Simulation summary

Mn<sub>3</sub>Se<sub>4</sub>Te<sub>2</sub> in P3m1, neutral Te-on-Se antisite defect (site 1 of 4), 36-atom simulation cell
functional: r2SCAN+rVV10
density of states within about 0.4 eV of the Fermi energy: 0.361 states/eV per atom
spin polarization near the Fermi level: 69.15 %
M<sub>tot</sub> per cell: 36.89 Bohr magnetons
maximum atom-resolved spin moment: 3.597 Bohr magnetons

TaPt2 in Immm, neutral Pt vacancy, 27-atom cell
functional: PBEsol
density of states within about 0.4 eV of the Fermi energy: 0.538 states/eV per atom

Ti<sub>4</sub>AuIn<sub>3</sub> in P4/mmm, Sn on the In site (site 2 of 2), substitution level 1/12
functional: HSE06
density of states within about 0.4 eV of the Fermi energy: 0.617 states/eV per atom

TiNiAg in I4mm, Al on the Ni site, substitution level 1/9
functional: r2SCAN+rVV10
density of states within about 0.4 eV of the Fermi energy: 0.528 states/eV per atom

Pt<sub>6</sub>AgSn in P4/mmm
functional: HSE06
density of states within about 0.4 eV of the Fermi energy: 0.682 states/eV per atom

Sr<sub>2</sub>PdGe<sub>2</sub> in C2/m, neutral Ge vacancy defect (3-fold site), 30-atom simulation cell
functional: HSE06
density of states within about 0.4 eV of the Fermi energy: 0.431 states/eV per atom

Nb2Rh9Zn in P4/mmm
functional: PBEsol
density of states within about 0.4 eV of the Fermi energy: 0.859 states/eV per atom

TiCoSi in P-62m, Bi on the Co site, substitution level 1/9
functional: HSE12s
density of states within about 0.4 eV of the Fermi energy: 0.293 states/eV per atom

YAuSi in P6<sub>3</sub>/mmc, neutral Au-on-Si antisite defect, 24-atom simulation cell
functional: HISS
density of states within about 0.4 eV of the Fermi energy: 0.361 states/eV per atom

PdTe2 in P-3m1, Cd substituting for Pd, 5.56% Cd
functional: r²SCAN
density of states within about 0.4 eV of the Fermi energy: 0.470 states/eV per atom

Ti<sub>2</sub>Al in P-62m
functional: LDA
density of states within about 0.4 eV of the Fermi energy: 0.894 states/eV per atom

Zr4SiC2 in Cmcm, Cl substituting for C, 1 in 8
functional: PBEsol
remark: doubtful: it relaxed to a cell whose proportions differ from the given one's by over 8%
density of states within about 0.4 eV of the Fermi energy: 0.476 states/eV per atom

Zr<sub>3</sub>TiAu<sub>4</sub>In<sub>8</sub> in I4/mmm
functional: SOGGA
density of states within about 0.4 eV of the Fermi energy: 0.440 states/eV per atom
mixing energy relative to TiAuIn<sub>2</sub> and ZrAuIn<sub>2</sub> in the P4/mmm structure: 4.231 meV per atom

Ca2RhPd3Ge4 in P-4m2, neutral Ca vacancy, 40-atom cell
functional: mBEEF
density of states within about 0.4 eV of the Fermi energy: 0.429 states/eV per atom

ZrGaAl<sub>2</sub> in I4/mmm, Sn on the Ga site, substitution level 1/9
functional: PBEsol
density of states within about 0.4 eV of the Fermi energy: 0.315 states/eV per atom

YCu<sub>2</sub>Zn in Pnma, neutral Y-on-Cu antisite defect (9-fold site), 32-atom simulation cell
functional: OFR2
density of states within about 0.4 eV of the Fermi energy: 0.532 states/eV per atom

Co<sub>4</sub>PdSe<sub>8</sub> in I-4m2, Zn on the Co site, substitution level 1/8
functional: r²SCAN
density of states within about 0.4 eV of the Fermi energy: 0.555 states/eV per atom

alpha-tin monoxide in P4/nmm, Tl on the Sn site, substitution level 1/16
functional: LDA
density of states within about 0.4 eV of the Fermi energy: 0.090 states/eV per atom

pyrite iridium oxide
functional: r²SCAN
density of states within about 0.4 eV of the Fermi energy: 0.623 states/eV per atom

MnPt<sub>3</sub>Al<sub>2</sub> in P4/mmm, Ga on the Pt site (next to 8 Al and 4 Pt), substitution level 1/12
functional: PBEsol
density of states within about 0.4 eV of the Fermi energy: 0.348 states/eV per atom
M<sub>tot</sub> per cell: 0.000 Bohr magnetons
maximum atom-resolved spin moment: 3.707 Bohr magnetons

monoclinic Nb<sub>6</sub>C<sub>5</sub>, Ta on the Nb site (site 1 of 2), substitution level 1/18
functional: PBEsol
density of states within about 0.4 eV of the Fermi energy: 0.340 states/eV per atom

Hf<sub>2</sub>RuSi<sub>2</sub> in P4/mbm
functional: r²SCAN
density of states within about 0.4 eV of the Fermi energy: 0.372 states/eV per atom

tetragonal IrPdNi2Si2 (iridium palladium nickel silicide) in P4mm, #99, Ge at the Si position (Ge_Si) (next to 1 Ir, 4 Ni and 4 Pd), 1/8 substitution
functional: r2SCAN+SOC
density of states within about 0.4 eV of the Fermi energy: 0.399 states/eV per atom

Ti<sub>3</sub>Al<sub>3</sub>Si<sub>2</sub>C<sub>4</sub> in P-3m1, neutral Al-on-Si antisite defect, 48-atom simulation cell
functional: PBEsol
density of states within about 0.4 eV of the Fermi energy: 0.297 states/eV per atom